Computed values

HSE06 gives interstitial hydrogen in amorphous indium hafnium zinc oxide (In:Hf:Zn = 3:1:2) (remark: a learned potential made the glass; not checked against measurements; the RPA puts such levels lower in energy) a standard deviation among samples of the +1/-1 charge-state transition level, taking the energetically most favourable site for each charge and only hydridic H at charge -1 of 0.13 eV. ωB97M-V/C-PCM//B3LYP-D4 with no outer waters gives the reaction [Ce(H2O)8]³⁺ + C3H6NO2⁻ ⇌ [Ce(C3H6NO2)(H2O)6]²⁺ + 2 H2O in aqueous solution (ligand, in any protonation state: β-alaninate) (remark: the same calculation in ωB97M-V/SMD missed its lab check) a log₁₀ K_bind (25 °C) of 18.2. r2SCAN predicts that the Bi_{Y} defect in C-type yttrium sesquioxide (defect charge 0, at the Y position coordinated by 6 oxygen atoms at 2.28 Å) (remark: such values missed their lab check, which had only other elements) has an initial-state Y 3d BE shift vs. the perfect crystal (avg. of 6 atoms, 3.5 Å from defect center) of 0.00 eV, an initial-state Y 3d BE shift vs. the perfect crystal (avg. of 3 atoms, 4.0 Å from defect center) of -0.01 eV and an initial-state Y 3d BE shift vs. the perfect crystal (avg. of 2 atoms, 5.3 Å from defect center) of -0.03 eV. r²SCAN + one-dimensional multiphonon theory with HSE06 coupling predicts that the Cr_{Si} defect in zinc-blende carborundum (overall spin moment 1 μB when the defect charge is +1, 2 μB when it is 0) (remark: other routes probably dominate; such values missed their lab check badly, and real capture can be far faster) has a direct NMP hole capture cross section, 300 K, charge state 0 of 1.9e-22 cm². r²SCAN+rVV10 predicts that the etch step (*Ge)3Ge(OH) + H2O(g) + H2O(g) → (*Ge)2Ge(OH)2 + *GeH + H2O(g) (H2O breaking the Ge-Ge back bond, with a second H2O as the proton's relay) on Ge(111):H (1 H per top Ge) (A_cell = 1.25 nm²) has a Ge-O distance at the transition state (a bond that the reaction forms) of 1.90 Å, a O-H distance at the transition state (a bond that the reaction forms) of 1.03 Å, a Ge-H distance at the transition state (a bond that the reaction forms) of 1.81 Å, a transition-state O-H bond length, shorter of the two bonds broken of 1.33 Å, a transition-state O-H bond length, longer of the two bonds broken of 1.51 Å and a TS bond distance of the Ge–Ge bond cleaved in the reaction of 3.10 Å. r2SCAN gives substitutional Ti on Si sites at the (111) twin boundary of MnP-type NiSi (substitutional at the most compressed Si site, one solute per 1.14 nm²) (remark: not checked against measurements) a solute segregation energy, referenced to a substitutional site in bulk NiSi (negative values favour segregation) of -0.24 eV. RPBE//rev-vdW-DF2 predicts that the reaction Al(CH3)(Cp)* → Al(CH3)* + (Cp)* on Al-terminated Ni2Al3(10-11) (remark: this method puts whole depositions too far uphill) has a reaction energy E_rxn, non-interacting separate adsorbates of -1.14 eV. RPBE on r²SCAN geometries predicts that the Ni_{Pt} defect in cubic platinum dialuminide (Fm-3m) (rich limits from the elemental reference phases or the onset of spontaneous vacancy formation, neglecting secondary compound phases) (remark: not checked against measurements) has a dissolution energy of Ni from bulk Ni (Pt-rich) of 1.41 eV and a dissolution energy of Ni from bulk Ni (Al-rich) of -1.23 eV. PW6B95-D3(BJ)//ωB97X-D3(BJ) predicts that the oxidative addition Pt(CH2CHCH2)2(g) + SiH4(g) → PtH(CH2CHCH2)2(SiH3)(g) (remark: the same calculation in ωB97M-V missed its lab check on transition metals' reaction enthalpies) has a ΔrH(298 K) of -3.0 kJ mol⁻¹. r²SCAN+rVV10 gives the reaction Si-O + H2O → Si-OH + H-O of one molecule with one Si-O bond in TiSi2O6 with an amorphous structure (one representative 1.61 Å Si–O bond in a 139° Si–O–Ti linkage, with 4 O ligands on the attacked Si and 1 Si and 1 Ti on the leaving O) (remark: barely checked against measurements; a learned potential made the glass; other bonds change too; probably about 0.2 eV too low, to judge by coupled cluster on molecules; the search is unsure in glasses with a metal; the attacked bond doesn't fully break; a higher saddle may lie on the way; counted from a lower form of the glass) an ETS (vs. free gas + empty glass) of 0.80 eV. r2SCAN predicts that cubic elemental rhodium (Fm-3m) (stretched along [111] with all other stress components relaxed to a constant 4 GPa hydrostatic pressure, stress and strain in excess of their hydrostatic values) (remark: run without spin, though a magnetic state lies lower at the highest stress; past the first instability in r2SCAN) has a lowest normal-mode frequency of a small supercell at tensile strain ε = 10% (centre-of-mass translations omitted, negative for an unstable mode) of -1.13 THz and a lowest normal-mode frequency of a small supercell at tensile strain ε = 17.5% (centre-of-mass translations omitted, negative for an unstable mode) of -3.35 THz. LDA predicts that perovskite SrHfO3 with 2 K for Sr and 1 O vacancy in 8 formula units (lowest arrangement found, stress-free, space group Pm, pseudocubic axes a ≤ b ≤ c) (remark: the same calculation in PBEsol on the r2SCAN+rVV10 structure missed its lab check) has an electronic dielectric constant along a of 4.33, a b-axis optical permittivity of 4.30 and an optical-frequency dielectric constant for E ∥ c of 4.39. ωB97M-V/C-PCM//B3LYP-D4 with no outer waters predicts that the aqueous equilibrium [Co(H2O)6]³⁺ + C6H4N3⁻ ⇌ [Co(C6H5N3)(OH)(H2O)4]²⁺ + H2O (ligand, in any protonation state: benzotriazole) (remark: the same calculation in ωB97M-V/SMD missed its lab check) has a log₁₀ K_bind (25 °C) of 31.4. LAK on r²SCAN geometries gives an In atom (bonded to 6 O at 2.12 to 2.65 Å) in amorphous In-Ga-O with In:Ga = 2:1 (sample 8, generated by quenching, no defect introduced) (remark: such values missed their lab check, which had only other elements; a learned potential made the glass) a ¹¹⁵In quadrupole coupling C_Q (eQV_zz/h) of -248 MHz. HSE06 gives the V_{O}–F_{O} pair in zircon-type hafnium(IV) silicate (charge -2, spin 1/2, about Cs symmetry, nucleus: Hf with 6 O at 2.09 to 2.33 Å and 1 F at 2.23 Å, 3.4 Å from the atom with the most spin) (remark: hardly checked against measurements for such a metal; the orbital term is left out, and may be large; the isotropic part lacks core polarization) a hafnium-177 hyperfine interaction tensor eigenvalue closest to zero of -14.4 MHz, an intermediate-magnitude principal value of the ¹⁷⁷Hf hyperfine tensor of -15.5 MHz and a hafnium-177 hyperfine interaction tensor eigenvalue farthest from zero of -16.7 MHz. r²SCAN on HSE06 geometries gives the Ir_{Sn} defect in cassiterite (tin(IV) oxide) (charge +1, spin 1, about D2h symmetry, nucleus: Ir with 6 O at 1.94 to 1.97 Å, part of the defect and with the most spin) (remark: transition-metal guests' couplings missed their lab check; the orbital term is left out, and may be large; the isotropic part lacks core polarization; in a test radical the isotropic part was over 25% off the all-electron value) an anisotropic ¹⁹³Ir hyperfine constant b (A∥ = a + 2b) of 9.27 MHz. optB88-vdW//rev-vdW-DF2 predicts that the dissociation of adsorbed CH3CH2CH into adsorbed CH3CH2C and H on the Si/Ti-terminated Ti5Si3(0001) surface (remark: not checked against measurements; the program warned about an electronic state) has a reaction energy E_rxn, non-interacting separate adsorbates of -1.08 eV. r²SCAN+rVV10 with HSE06 band edges predicts that the H_{Se} defect in tetragonal MgZnSe2 (magnesium zinc selenide) (P-4m2) (alloy with ordered site occupancies, growth conditions best suited to forming the defect, μ_H − μ_H(elemental) = -0.71 eV, μ_Se − μ_Se(elemental) = -1.66 eV) (remark: not checked against measurements) has a ΔEf(q = +1) with the Fermi energy at the VBM of 0.48 eV, a ΔEf(q = -1) with the Fermi energy at the VBM of 5.31 eV, a ΔEf(q = -2) with the Fermi energy at the VBM of 9.04 eV and a formation energy with the Fermi level at midgap of 1.96 eV. r2SCAN gives the Ta_{Hf}–Sn_{Hf} pair in monoclinic hafnium(IV) oxide (in the q = -1 charge state) an average Bader charge of 2 O atoms 3.1 Å from the defect center of -1.29 e, a Bader charge of one Hf atom 3.2 Å from the defect center of 2.64 e, a net Bader charge of one oxygen atom located 3.3 Å from the center of the defect, for the lower-valued of 2 kinds of site there of -1.34 e, an O QTAIM charge (single atom, 3.3 Å from the defect centre, higher-valued of 2 site types there) of -1.27 e, a Bader charge of one O atom 3.9 Å from the defect center of -1.34 e and a Bader charge of one Hf atom 3.9 Å from the defect center of 2.62 e. DD-r²SCAN predicts that the V_{In}–F_{O} pair in bixbyite diindium trioxide (In site with 6 O ligands, mean bond length 2.19 Å, net spin moment 1 μB when the charge is +1 and 0 μB when it is 0) (remark: one charge is never the lowest (negative U); the host also self-traps holes; from an extrapolated curve; such barriers missed their lab check, and real ones can be far lower) has a classical hole-capture energy barrier from the crossing of the configuration-coordinate curves, initial charge 0 of 0.14 eV. r²SCAN+rVV10 with HSE06 band edges predicts that the C_{i} defect in monoclinic diarsenic tritelluride (under the most favourable growth conditions for the dopant, Δμ_C = 0 eV relative to the elemental phase) (remark: a lower state may be missing; not checked against measurements) has a ΔEf(q = -1) with the Fermi energy at the VBM of 3.96 eV and a ΔEf(q = -2) with the Fermi energy at the VBM of 4.32 eV. HSE06 gives an interstitial of Ti within the atomic layer of free-standing single-layer TiS3 (remark: depends on the cell's size; the same atoms are lower as another defect; not checked against measurements) a neutral formation energy referenced to hcp Ti of -0.36 eV, an E^f(q = 0) at the Ti-rich limit of -0.36 eV and an E^f(q = 0) at the S-rich limit of 4.12 eV. optB86b-vdW on r²SCAN geometries predicts that Cd migration by the vacancy mechanism in ZrN (Fm-3m) (on N's site, paired with a vacancy of N, rich limits set by the pure elements or spontaneous vacancies, ignoring other compounds) (remark: the same calculation in r2SCAN missed its lab check; diffusion in real samples may be far faster) has an Ea for diffusion, equilibrium cv, Zr-rich of 3.29 eV and an Ea for diffusion, equilibrium cv, N-rich of 6.11 eV. r2SCAN gives a Zn atom (with a share of the trapped electrons; neighbours O at 1.93, 1.98 and 2.05 Å; nearest metal In at 2.63 Å; 2.48 Å from the defect) at interstitial H (charge -1; as a hydroxyl; nearest metals Zn at 2.5 Å, Zn at 2.5 Å, In at 2.6 Å, In at 2.9 Å and In at 3.1 Å) in amorphous In-Zn-O with In:Zn = 1:1 (remark: a learned potential made the glass; it may ionize in a larger cell; metals trap two of the electrons, and in HSE06 such forms are almost never as stable as charge +1; includes a lasting rearrangement of the glass) a change in s-orbital occupation in the atomic sphere relative to the same atom in the defect-free structure of 0.06.